{"formula": "InGaZnO4 with an amorphous structure", "case": "O atom (neighbours Ga at 1.89 Å (which has 4 O), Zn at 2.06 Å (4 O), Zn at 2.08 Å (3 O), In at 2.17 Å (5 O); 2.83 Å from the defect) at interstitial H (charge -1; as H on metal; nearest metals Zn at 1.6 Å, Zn at 1.7 Å, Zn at 3.0 Å, Ga at 3.1 Å and Zn at 3.2 Å)", "xc": "r²SCAN", "remark": "such values missed their lab check; a learned potential made the glass; usually not the lowest form at this charge", "quadrupole coupling C_Q of ¹⁷O [MHz]": 2.53, "field-gradient asymmetry η": 0.50}